DFT results

| formula | space group | system | functional | remark | result |
|---|---|---|---|---|---|
| LaPt4In6 | I-42m, #121 | - | r2SCAN+rVV10 | - | E_form -0.7 eV atom⁻¹ |
| LiBa4Mo2N7 | P2/c | - | r2SCAN | - | E_form -1.0 eV atom⁻¹ |
| Ti2Sn | P63/mmc, #194 | - | r2SCAN | - | shear modulus of elasticity 67 GPa; tensile modulus 169 GPa |
| Zr4TaN4 | I4/m, #87 | (100) surface plane | r2SCAN+rVV10 | - | γ_surf 2.7 J m⁻² |
| BaNiO2 | Cmcm | (131) surface, no spin | r2SCAN | may be polar | γ_surf 1.1 J m⁻² |
| Ti4N | C2/m, #12 | (31-1) surface plane | r2SCAN | - | workfunction 4.0 eV |
| LiSiB | F-43m, #216 | - | HSE06 | - | net magnetization 0.0 μB per atom |
| Ba7BiW8O32 | P1, #1 | - | B3LYP | - | cell volume per atom 18 Å³/atom |
| La3ScO6 | Ia-3 | - | HSE06 | - | net magnetization 0.0 μB per atom |
| ThNi3B | Imma, #74 | (121) surface plane, nonmagnetic calculation | r2SCAN+rVV10 | - | workfunction 4.0 eV |
| spinel HgCr2O4 | - | - | HSE06 | - | calculated smallest direct band-gap energy E_g,dir 3.09 eV; calculated band-gap energy (incl. SOC) 2.41 eV |
| K3Si(NO3)F6 | P63/mmc | - | DD-r2SCANH | - | calculated bandgap 9.3 eV |
| Ta4GaB | P4/nbm | (001) surface | r2SCAN | - | workfunction 4.8 eV |
| Y3CBi | Cmmm, #65 | - | r2SCAN | - | cell volume per atom 24 Å³/atom |
| Fe4RhGa2 | R-3m | - | r2SCAN | - | bulk modulus 164 GPa |
| La3Ni2Si3 | Cmcm, #63 | - | r2SCAN | - | bulk modulus 81 GPa |